Computed values

crystal, space group, functional, result
RuBaAs, P4/nmm, r²SCAN+rVV10, imaginary part of the interband dielectric function at 0.5 eV 14; imaginary part of the interband dielectric function at 0.75 eV 17; imaginary part of the interband dielectric function at 1 eV 18; imaginary part of the interband dielectric function at 1.25 eV 14; imaginary part of the interband dielectric function at 1.5 eV 16; imaginary part of the interband dielectric function at 2 eV 9.7
Rh6NiFe, P4/mmm, r²SCAN, Fe 3d contribution to N(E_F) in states per eV per Fe atom 0.51; Ni 3d contribution to N(E_F) in states per eV per Ni atom 1.11; Rh 4d contribution to N(E_F) in states per eV per Rh atom 0.96